Al₄O₁₅Sc₂Sr₆ (C2, No. 5) was studied in r2SCAN shifted to the HSE06 gap, where its principal refractive index at 589 nm (axis inclined 24° to c) equals 1.81, its index of refraction along b at a wavelength of 589 nm equals 1.81 and its index of refraction at 23° to the a-axis for a wavelength of 589 nm equals 1.83.
O₃Sb₂ (C2/m, No. 12) was studied in r2SCAN+rVV10 shifted to the HSE06 gap, where its index of refraction at 27° to the a-axis for a wavelength of 589 nm equals 2.10, its index of refraction along b at a wavelength of 589 nm equals 2.36 and its principal refractive index at 589 nm (axis inclined 62° to c) equals 2.67. In experiments on O3Sb2 (phase not stated), the refractive index is 2.087.
Within r2SCAN shifted to the HSE06 gap, TiRhSn (Cm) is found to have a principal refractive index at 589 nm (axis inclined 23° to c) of 4.39, an index of refraction at 53° to the a-axis for a wavelength of 589 nm of 5.30 and an index of refraction along b at a wavelength of 589 nm of 5.55.
BiPaSe₄ (P2/m, No. 10) was studied in r2SCAN+rVV10 shifted to the HSE06 gap, where its refractive index n for 589 nm light polarised nearly normal to the b–c plane equals 2.88, its index of refraction along b at a wavelength of 589 nm equals 3.57 and its principal refractive index at 589 nm (axis inclined 3° to c) equals 3.75.
Within r2SCAN shifted to the HSE06 gap + SOC, Bi2AlS4Cl (C2/m) is found to have a refractive index n for 589 nm light polarised almost normal to the a–b plane of 3.21, an index of refraction at 7° to the a-axis for a wavelength of 589 nm of 3.44 and an index of refraction along b at a wavelength of 589 nm of 3.55.
Within r2SCAN shifted to the HSE06 gap, O₃ScY (Imma, No. 74) is found to have a refractive index for 589 nm light polarised parallel to the a-axis of 2.03, an index of refraction along b at a wavelength of 589 nm of 2.02 and a n (E ∥ c, λ = 589 nm) of 2.08.
CaMg₃N₆Ta₂ (C2/m, No. 12) was studied in r2SCAN shifted to the HSE06 gap, where its principal refractive index at 589 nm (axis inclined 35° to c) equals 2.73, its index of refraction at 47° to the a-axis for a wavelength of 589 nm equals 2.81 and its index of refraction along b at a wavelength of 589 nm equals 3.11.
Within r2SCAN+rVV10 shifted to the HSE06 gap, Br₃Cl₄Nb₃Te (P3m1, No. 156) is found to have a n(E ⊥ c) at 589 nm of 2.41 and a n (E ∥ c, λ = 589 nm) of 2.66.
C₁₃H₁₇ClN₄O (P-1, No. 2) was studied in r2SCAN+rVV10 shifted to the HSE06 gap, where its refractive index at 589 nm for light polarized at 34° to b equals 1.53, its index of refraction at 32° to the a-axis for a wavelength of 589 nm equals 1.80 and its principal refractive index at 589 nm (axis inclined 42° to c) equals 1.99.
AlGaTe₄Zn (I-4, No. 82) was studied in r2SCAN shifted to the HSE06 gap + SOC, where its n(E ⊥ c) at 589 nm equals 3.23 and its n (E ∥ c, λ = 589 nm) equals 3.21.
Within r2SCAN shifted to the HSE06 gap, AgO₈W₂Y (P-1, No. 2) is found to have a refractive index at 589 nm for light polarized at 17° to b of 2.15, an index of refraction at 13° to the a-axis for a wavelength of 589 nm of 2.24 and a refractive index n for 589 nm light polarised almost normal to the a–b plane of 2.38.
Within r2SCAN+rVV10 shifted to the HSE06 gap, Ba₂OS (R-3m, No. 166) is found to have a n(E ⊥ c) at 589 nm of 2.14 and a n (E ∥ c, λ = 589 nm) of 2.18.